Calculated properties

Formula & Case & Functional & Remark & Result \\
\hline
Co diffusion along the Σ5 (310)[001] symmetric tilt grain boundary in fcc Cu & - & RPBE & the same calculation in r2SCAN missed its lab check & activation energy for diffusion along [001] (including any defect formation energy) 0.69 eV; activation energy for diffusion along [13̄0] (including any defect formation energy) 1.09 eV; minimum activation energy over directions, referenced to bulk diffusion -1.16 eV; difference between grain-boundary and bulk activation energies plus segregation energy (lowest-barrier direction) -1.18 eV \\
C diffusion along the (10-13)[1-210] symmetric tilt grain boundary in hcp Ru & - & RPBE & the same calculation in r2SCAN missed its lab check & activation energy for diffusion along [12̄10] (including any defect formation energy) 1.51 eV; activation energy for diffusion along [303̄2̄] (including any defect formation energy) 2.37 eV; minimum activation energy over directions, referenced to bulk diffusion 0.12 eV; difference between grain-boundary and bulk activation energies plus segregation energy (lowest-barrier direction) -1.08 eV \\
Pt diffusion along the coincident-site Cu(111)/TaN(0001) heterointerface (Ta-terminated, WC-type TaN) & 4:3 supercell match, relative rotation 30°, with the strain (-0.6% and -0.6%) applied to TaN & r2SCAN & this method missed its lab check; an idealized interface; may depend on the cell's width & activation energy for diffusion along [1̄01] (including any defect formation energy) 1.40 eV; activation energy for diffusion along [12̄1] (including any defect formation energy) 1.40 eV; minimum activation energy over directions, referenced to bulk diffusion -0.91 eV; difference between grain-boundary and bulk activation energies plus segregation energy (lowest-barrier direction) -1.30 eV \\
Ge diffusion along the coincidence interface of Ir(111) with O-terminated α-quartz SiO2(0001) & matched at 13:4 surface cells, rotated by 13.9°, SiO2 strained by -0.4% and -0.4% & r2SCAN & this method missed its lab check; an idealized interface; metastable, as the host can rebuild around the defect & activation energy for diffusion along [1̄01] (including any defect formation energy) 1.67 eV; activation energy for diffusion along [12̄1] (including any defect formation energy) 1.67 eV; minimum activation energy over directions, referenced to bulk diffusion -1.83 eV; difference between grain-boundary and bulk activation energies plus segregation energy (lowest-barrier direction) -3.83 eV \\
migration of N along a Σ3 [11̄0](112) symmetric tilt grain boundary in fcc-Rh & - & PBEsol & the same calculation in r2SCAN missed its lab check & activation energy for diffusion along [11̄0] (including any defect formation energy) 0.39 eV; activation energy for diffusion along [111̄] (including any defect formation energy) 1.53 eV; minimum activation energy over directions, referenced to bulk diffusion -1.00 eV; difference between grain-boundary and bulk activation energies plus segregation energy (lowest-barrier direction) -1.74 eV \\
Th diffusion along the coincidence interface of Ir(111) with TiN(001) & matched at 16:11 surface cells, rotated by 4.3°, TiN strained by 3.6% and 0.3% & r2SCAN & this method missed its lab check; an idealized interface & activation energy for diffusion along [1̄01] (including any defect formation energy) 3.25 eV; activation energy for diffusion along [12̄1] (including any defect formation energy) 3.25 eV; minimum activation energy over directions, referenced to bulk diffusion 0.26 eV; difference between grain-boundary and bulk activation energies plus segregation energy (lowest-barrier direction) -1.49 eV \\
S transport along the coincidence interface of Rh(111) with SiO₂(0001) (α-quartz, O-terminated) & 13:4 supercell match, relative rotation 13.9°, with the strain (-1.5% and -1.5%) applied to SiO₂ & RPBE & the same calculation in r2SCAN missed its lab check; an idealized interface & activation energy for diffusion along [1̄01] (including any defect formation energy) 2.03 eV; activation energy for diffusion along [12̄1] (including any defect formation energy) 2.03 eV; minimum activation energy over directions, referenced to bulk diffusion -0.05 eV; difference between grain-boundary and bulk activation energies plus segregation energy (lowest-barrier direction) -2.11 eV \\
boundary diffusion of W in fcc Ir along the Σ11 (113)[11̄0] symmetric tilt boundary & - & r2SCAN & this method missed its lab check & activation energy for diffusion along [11̄0] (including any defect formation energy) 2.91 eV; activation energy for diffusion along [332̄] (including any defect formation energy) 4.32 eV; minimum activation energy over directions, referenced to bulk diffusion -1.96 eV; difference between grain-boundary and bulk activation energies plus segregation energy (lowest-barrier direction) -2.00 eV \\
Ga diffusing along the Cu(111)/TiN(111) CSL interface (N termination) & 4:3 supercell match, relative rotation 30°, with the strain (-2.4% and -2.4%) applied to TiN & RPBE & the same calculation in r2SCAN missed its lab check; an idealized interface & activation energy for diffusion along [1̄01] (including any defect formation energy) 0.56 eV; activation energy for diffusion along [12̄1] (including any defect formation energy) 0.56 eV; minimum activation energy over directions, referenced to bulk diffusion -1.06 eV; difference between grain-boundary and bulk activation energies plus segregation energy (lowest-barrier direction) -1.06 eV \\
F diffusion along the Σ11 (113)[1-10] symmetric tilt grain boundary in bcc W & - & PBEsol & the same calculation in r2SCAN missed its lab check & activation energy for diffusion along [11̄0] (including any defect formation energy) 0.67 eV; activation energy for diffusion along [332̄] (including any defect formation energy) 3.36 eV; minimum activation energy over directions, referenced to bulk diffusion -0.37 eV; difference between grain-boundary and bulk activation energies plus segregation energy (lowest-barrier direction) -3.68 eV \\
Co diffusion along the coincidence interface of Ru(0001) with Si-terminated 3C-SiC(111) & 4:3 supercell match, relative rotation 30°, with the strain (1.4% and 1.4%) applied to SiC & r2SCAN & this method missed its lab check; an idealized interface & activation energy for diffusion along [21̄1̄0] (including any defect formation energy) 3.09 eV; activation energy for diffusion along [011̄0] (including any defect formation energy) 3.09 eV; minimum activation energy over directions, referenced to bulk diffusion -1.71 eV; difference between grain-boundary and bulk activation energies plus segregation energy (lowest-barrier direction) -2.07 eV \\
Si diffusion along the Σ19 (116)[1-10] symmetric tilt grain boundary in bcc Mo & - & r2SCAN & this method missed its lab check; may depend on the cell's width & activation energy for diffusion along [331̄] (including any defect formation energy) 3.95 eV; minimum activation energy over directions, referenced to bulk diffusion -2.71 eV; difference between grain-boundary and bulk activation energies plus segregation energy (lowest-barrier direction) -4.33 eV \\